Computed values

shorted thin-film capacitor of wurtzite-structured Al0.67Sc0.33N(0001) with Ti-terminated TiN(111) as top and bottom electrodes, 8 cation planes thick, ordered alloy with zigzag chains of the rarer cation, rock-salt TiN strained to fit the film, single domain, with 1/3 F added for each outermost cation at its top interface, polarized toward the top interface
functional: LDA on r²SCAN+rVV10 geometries
remark: not checked against measurements; the electrode is strained by up to 5.6%; includes any change in the interface's reconstruction
energy change from the stoichiometric interface (relative to F2 at 0 K, uncorrected): -4.59 eV per F added

wurtzite AlN(0001) capacitor with short-circuited Pt(111) electrodes, 8 cation planes thick, fcc Pt strained to fit the film, single domain, with 1/3 F added for each outermost cation at its top interface, polarized away from the top interface
functional: LDA on r²SCAN+rVV10 geometries
remark: not checked against measurements; an interface reacted; an electrode reconstructed in the reference capacitor; includes any change in the interface's reconstruction
energy change from the stoichiometric interface (relative to F2 at 0 K, uncorrected): -1.60 eV per F added